- MnMgRb2F6 in #123: DFT-r2SCAN (remark: not the ground state) a 5.851 Å, unit-cell parameter c 4.149 Å, mass density 4.257 g/cm³, average distance from each atom to its closest neighbor 2.206 Å, average distance between Rb and its 12 nearest neighbours 2.929 Å
- CrCoP in Pnma, (001) surface, 9.9 Å film: DFT-r2SCAN (remark: doubtful) net spin moment 0.91 Bohr magnetons per atom
- Zn5YMg7 in #5: DFT-HSE06 electronic DOS in a window of about ±0.4 eV centered on the Fermi energy 0.270 states/eV per atom
- Al2Ta3 in #127, (100) surface plane, 17.3 Å film: HISS+SOC (remark: doubtful: it includes the strain energy of another functional's geometry) γ_surf 3.16 J m-2
- GdSi, (010)-oriented slab, about 8 Å thick, with Zr for the outermost Gd: DFT-PBEsol work function Φ 4.18 eV
- Pt3Ti5 in #193: DFT-HSE06 electronic DOS in a window of about ±0.4 eV centered on the Fermi energy 0.640 states/eV per atom
- In8Te2Se3S3, sheet: DFT-HSE06 (remark: doubtful) CBM depth below vacuum 4.02 eV
- LuBa2SbO6 in #225, He_i^{×} center, 40-atom cell, from the pure elements: DFT-HSE06 (remark: doubtful: it includes the strain energy of another functional's geometry) formation enthalpy 1.63 eV
- Ga2SSe2 in #8: DFT-HSE06 formation energy -0.71 eV per atom
- GaInSc4N6 in #6, C_N center (next to 1 In and 5 Sc), 1 in 12: DFT-r2SCAN a 5.513 Å, b-axis lattice constant 3.178 Å, unit-cell parameter c 7.817 Å, average distance from the dopant site to its 6 nearest neighbors 2.276 Å, volumetric strain based on volume per atom 1.085 %
- KAt in #225: DFT-HSE06 calculated energy band gap 3.85 eV
- K4ICl3 in Pm-3m: DFT (LDA) electron effective mass m* 0.38 m0
- IrCuB in Fdd2, (010) surface, 9.9 Å film: DFT-PBEsol work function Φ 5.31 eV
- Au2Ni in #139, (110) surface plane, 8.0 Å film: DFT-r2SCAN work function Φ 5.19 eV
- Sn2YMg in #121, Mg_Y^{×} center (12-fold site), 32-atom cell: DFT-HSE06 electronic DOS in a window of about ±0.4 eV centered on the Fermi energy 0.230 states/eV per atom
- PbMgF6 in #148, (11-20) surface plane, 8.0 Å film: DFT-r2SCAN CBM depth below vacuum 6.39 eV
- AlZnCa4 in #123, (110) surface plane, 13.0 Å film: WC (remark: doubtful) electronic DOS in a window of about ±0.2 eV centered on the Fermi energy 0.834 states/eV per atom
- Pd6LaSi4 in #187, Ga_Si center (9-fold site), 1 in 12: DFT-r2SCAN energy of substitution -0.10 eV
- Zr3Sc5N8 in #166: DFT-r2SCAN electronic DOS in a window of about ±0.4 eV centered on the Fermi energy 0.198 states/eV per atom
- Al6CuRu3 in #38, (010) surface plane, 8.7 Å film: MACE-MPA-0 (machine-learned potential) γ_surf 1.46 J m-2
- CuNiYLa in #38: MACE-MPA-0 (machine-learned potential) (remark: without LO-TO splitting) highest-frequency Γ mode without LO–TO splitting 145 cm^-1
- MgHf2O5 in Cmcm: LAK (remark: doubtful: it includes the strain energy of another functional's geometry) formation energy -3.70 eV per atom
- Mg2RhGa in P63/mmc, Al substituting for Ga, 1 in 8: DFT-PBEsol energy of substitution -0.04 eV
- baryte-type MnCsO4, (001) surface plane, 7.9 Å film: DFT-HSE06 γ_surf 0.08 J m-2